According to GGA-PBEsol, ScAu2Zn (No. 123) (remark: without LO-TO splitting) has an ω_max(Γ) of 209 cm-1. At the r²SCAN level, ScRhH6 (R-3m) shows a crystallographic density Dx of 4.373 g/cm³, a mean nearest-neighbor separation of 1.711 Å, a lattice parameter a of 4.206 Å, a length of lattice vector c of 11.44 Å and an average distance from the Sc site to its 12 nearest neighbors of 2.306 Å. According to GFN1-xTB (tight binding), 3R-WS2 (R3m) (-1.2% uniaxial strain along [1-100]) (remark: doubtful: it relaxed to a cell whose proportions differ from the given one's by over 8%) has a calculated Eg of 1.8 eV. When unstrained WS2 (3R, R3m) is measured, the optical gap is 2.07 eV. According to HSE, TaRu2Al (No. 119) has an average DOS within approximately ±0.2 eV of the Fermi level of 0.369 states/eV per atom and a mean carrier speed at the Fermi energy of 5.651 10⁵ m/s. At the HISS+SOC level, VPd2Au (No. 123) (uniaxial strain ∥ [100]: +1.5%, transverse dimensions constant) shows an average DOS within approximately ±0.2 eV of the Fermi level of 0.437 states/eV per atom, a mean carrier speed at the Fermi energy of 6.265 10⁵ m/s, a strain energy per atom of 2.172 meV atom⁻¹ and an applied uniaxial stress (σ > 0 for tension) of 2.986 GPa. According to HSE, LiInTe2 (P-3m1) has a volume per atom of 27 Å^3/atom. According to GGA-PBEsol, Ba2HfO4 (No. 55) has an electron effective mass of 0.55 m_e. According to RPA@r2SCAN, Sn2InN (No. 160) has a heat of formation of 0.3 eV/atom.